With PBEsol, we obtain for Ti3HfMn4 [Fmmm] a ρ of 8.350 g/cm³, a mean nearest-neighbour distance of 2.570 Å, a length of lattice vector a of 6.001 Å, a cell length b of 8.497 Å, a lattice parameter c of 16.91 Å and a ⟨d⟩ from the Hf site to its 8 NNs of 2.606 Å. With r2SCAN, we obtain for TiTa2VN4 [P3m1, #156] a ρ of 10.69 g/cm³, a mean nearest-neighbour distance of 2.155 Å, a length of lattice vector a of 2.885 Å, a lattice parameter c of 11.14 Å and a mean distance between the Ta site and its first-shell neighbors of 2.223 Å. With r2SCAN, we obtain for CuAg3 [Pmmn, #59] a ρ of 10.09 g/cm³, a mean nearest-neighbour distance of 2.776 Å, a length of lattice vector a of 4.610 Å, a cell length b of 5.682 Å, a lattice parameter c of 4.862 Å and a ⟨d⟩ from the Ag site to its 12 NNs of 2.826 Å. With HSE06+D3, we obtain for LiSbO2 [P4/nmm] a ρ of 5.144 g/cm³, a mean nearest-neighbour distance of 2.011 Å, a length of lattice vector a of 3.302 Å, a lattice parameter c of 9.513 Å and a mean distance between the Sb site and its first-shell neighbors of 1.913 Å. With PBEsol, we obtain for Cu4Pt2Ni [R3m, #160] a ρ of 13.28 g/cm³, a mean nearest-neighbour distance of 2.522 Å, a length of lattice vector a of 2.639 Å, a lattice parameter c of 43.72 Å and a ⟨d⟩ from the Pt site to its 12 NNs of 2.692 Å. With PBEsol, we obtain for SeO2 (selenium dioxide) [Fdd2, #43] a ρ of 4.417 g/cm³, a mean nearest-neighbour distance of 1.720 Å, a length of lattice vector a of 7.820 Å, a cell length b of 9.926 Å, a lattice parameter c of 4.300 Å and a ⟨d⟩ from the Se site to its 4 NNs of 1.894 Å. Experimentally, SeO2 (selenolite, P42/mbc) has a density of 4.162 g/cm³. With HSE06, we obtain for BaSCl [C2/m, #12] a ρ of 3.709 g/cm³, a mean nearest-neighbour distance of 2.733 Å, a length of lattice vector a of 6.977 Å, a cell length b of 6.673 Å, a lattice parameter c of 7.977 Å and a β angle of the conventional unit cell of 98.97 deg. Calculations on Zn3MgS3Te [R3m, #160] with r2SCAN yield a ρ of 4.105 g/cm³, a mean nearest-neighbour distance of 2.396 Å, a length of lattice vector a of 3.966 Å, a lattice parameter c of 39.58 Å and a ⟨d⟩ from the Mg site to its 4 NNs of 2.599 Å. Calculations on HfPo [P63/mmc, #194] with r2SCAN yield a ρ of 12.47 g/cm³, a mean nearest-neighbour distance of 3.036 Å, a length of lattice vector a of 3.730 Å, a lattice parameter c of 8.562 Å and a ⟨d⟩ from the Hf site to its 6 NNs of 3.036 Å. In the lab, HfPo (P63/mmc) shows a = 4.058, c = 6.717 Å (NiAs type, 298 K). Calculations on BaAg2Si [P63/mmc] with r2SCAN yield a ρ of 6.249 g/cm³, a mean nearest-neighbour distance of 2.842 Å, a length of lattice vector a of 4.545 Å, a lattice parameter c of 11.33 Å and a ⟨d⟩ from the Ag site to its 7 NNs of 2.833 Å. With r2SCAN, we obtain for Ga5InB2P8 [R3m, #160] a ρ of 4.062 g/cm³, a mean nearest-neighbour distance of 2.226 Å, a length of lattice vector a of 3.741 Å, a lattice parameter c of 74.17 Å and a mean distance between the P site and its first-shell neighbors of 2.300 Å. Calculations on Nb4Ru2CoCu [Amm2] with r2SCAN yield a ρ of 9.488 g/cm³, a mean nearest-neighbour distance of 2.635 Å, a length of lattice vector a of 3.053 Å, a cell length b of 5.958 Å, a lattice parameter c of 13.40 Å and a ⟨d⟩ from the Nb site to its 14 NNs of 2.893 Å. Calculations on VNiCl4I2 [C2/m] with r²SCAN+rVV10 yield a ρ of 3.929 g/cm³, a mean nearest-neighbour distance of 2.433 Å, a length of lattice vector a of 6.647 Å, a cell length b of 10.83 Å, a lattice parameter c of 5.948 Å and a β angle of the conventional unit cell of 94.09 deg. With r²SCAN+rVV10, we obtain for Mo2PtSe4Te2 [P3m1, #156] a ρ of 7.539 g/cm³, a mean nearest-neighbour distance of 2.602 Å, a length of lattice vector a of 3.459 Å, a lattice parameter c of 20.36 Å and a ⟨d⟩ from the Pt site to its 6 NNs of 2.537 Å. With r2SCAN, we obtain for W3As4 [I4/mmm, #139] a ρ of 12.49 g/cm³, a mean nearest-neighbour distance of 2.617 Å, a length of lattice vector a of 3.284 Å, a lattice parameter c of 20.99 Å and a mean distance between the As site and its first-shell neighbors of 2.916 Å. Calculations on Ni3Cr5 [Cmmm, #65] with PBEsol yield a ρ of 8.368 g/cm³, a mean nearest-neighbour distance of 2.428 Å, a length of lattice vector a of 6.911 Å, a cell length b of 7.298 Å, a lattice parameter c of 3.432 Å and a ⟨d⟩ from the Ni site to its 14 NNs of 2.613 Å. Calculations on Ru3Ge [P63/mmc] with r2SCAN yield a ρ of 11.35 g/cm³, a mean nearest-neighbour distance of 2.634 Å, a length of lattice vector a of 5.460 Å, a lattice parameter c of 4.258 Å and a ⟨d⟩ from the Ru site to its 12 NNs of 2.692 Å. With r2SCAN, we obtain for BaPdBN [P4/nmm] a ρ of 6.756 g/cm³, a mean nearest-neighbour distance of 1.979 Å, a length of lattice vector a of 4.051 Å, a lattice parameter c of 8.046 Å and a ⟨d⟩ from the Ba site to its 5 NNs of 2.872 Å. With r2SCAN, we obtain for KAgGaBO4 [I-4] a ρ of 5.036 g/cm³, a mean nearest-neighbour distance of 1.798 Å, a length of lattice vector a of 5.037 Å, a lattice parameter c of 7.576 Å and a ⟨d⟩ from the K site to its 4 NNs of 2.517 Å. With PBEsol, we obtain for LiSrTeF [P4/nmm, #129] a ρ of 4.675 g/cm³, a mean nearest-neighbour distance of 2.619 Å, a length of lattice vector a of 4.272 Å, a lattice parameter c of 9.388 Å and a ⟨d⟩ from the Li site to its 8 NNs of 2.882 Å. With r²SCAN+rVV10, we obtain for In3GaAs2Sb2 [Pm, #6] a ρ of 5.625 g/cm³, a mean nearest-neighbour distance of 2.615 Å, a length of lattice vector a of 7.177 Å, a cell length b of 4.357 Å, a lattice parameter c of 7.624 Å and a β angle of the conventional unit cell of 90.22 deg. Calculations on Ga5NiMn4 [P4/mmm, #123] with r2SCAN yield a ρ of 7.859 g/cm³, a mean nearest-neighbour distance of 2.615 Å, a length of lattice vector a of 2.708 Å, a lattice parameter c of 18.06 Å and a ⟨d⟩ from the Ga site to its 12 NNs of 2.658 Å. With r2SCAN, we obtain for Ga2AuNiZn4 [P4/mmm, #123] a ρ of 9.143 g/cm³, a mean nearest-neighbour distance of 2.526 Å, a length of lattice vector a of 4.820 Å, a lattice parameter c of 5.133 Å and a ⟨d⟩ from the Au site to its 10 NNs of 2.713 Å. With r²SCAN+D3(BJ), we obtain for CaSn3Zn2O6 [Cmm2] a ρ of 5.022 g/cm³, a mean nearest-neighbour distance of 2.070 Å, a length of lattice vector a of 5.466 Å, a cell length b of 16.50 Å, a lattice parameter c of 4.569 Å and a ⟨d⟩ from the Ca site to its 4 NNs of 2.274 Å. With HSE06, we obtain for PbPtTi [F-43m, #216] a ρ of 12.16 g/cm³, a mean nearest-neighbour distance of 2.712 Å, a length of lattice vector a of 6.264 Å and a ⟨d⟩ from the Ti site to its 4 NNs of 2.712 Å. With r2SCAN, we obtain for V3Pd2Pt [P4/mmm] a ρ of 11.15 g/cm³, a mean nearest-neighbour distance of 2.673 Å, a length of lattice vector a of 2.673 Å, a lattice parameter c of 11.69 Å and a ⟨d⟩ from the Pd site to its 12 NNs of 2.702 Å. Calculations on BiHf2Sb3 [Fmm2, #42] with r2SCAN yield a ρ of 10.56 g/cm³, a mean nearest-neighbour distance of 2.947 Å, a length of lattice vector a of 6.171 Å, a cell length b of 9.825 Å, a lattice parameter c of 9.657 Å and a ⟨d⟩ from the Hf site to its 10 NNs of 3.054 Å. Calculations on Se (selenium) [Cmcm, #63] with HSE06+D3 yield a ρ of 4.218 g/cm³, a mean nearest-neighbour distance of 2.147 Å, a length of lattice vector a of 10.21 Å, a cell length b of 5.828 Å, a lattice parameter c of 4.178 Å and a mean distance between the Se site and its first-shell neighbors of 2.147 Å. Experimentally, Se (phase not stated) has a density of 4.79 g/cm³ (one of several solid forms). Calculations on NbInF3 [Pm-3m] with r2SCAN (remark: doubtful: a missing or small moment may come from starting with too little spin, or none) yield a ρ of 5.555 g/cm³, a mean nearest-neighbour distance of 2.324 Å, a length of lattice vector a of 4.293 Å and a ⟨d⟩ from the Nb site to its 6 NNs of 2.147 Å. With PBEsol, we obtain for Li2BeGeSe4 [Ama2, #40] a ρ of 3.911 g/cm³, a mean nearest-neighbour distance of 2.281 Å, a length of lattice vector a of 7.894 Å, a cell length b of 8.121 Å, a lattice parameter c of 10.90 Å and a ⟨d⟩ from the Li site to its 4 NNs of 2.496 Å. With r2SCAN, we obtain for SnC (tin carbide) [R-3m, #166] a ρ of 6.506 g/cm³, a mean nearest-neighbour distance of 1.888 Å, a length of lattice vector a of 3.555 Å, a lattice parameter c of 18.29 Å and a ⟨d⟩ from the Sn site to its 3 NNs of 2.219 Å. Calculations on La4Zn2Al [R-3m] with r2SCAN yield a ρ of 5.848 g/cm³, a mean nearest-neighbour distance of 3.162 Å, a length of lattice vector a of 5.254 Å, a lattice parameter c of 25.42 Å and a mean distance between the La site and its first-shell neighbors of 3.363 Å.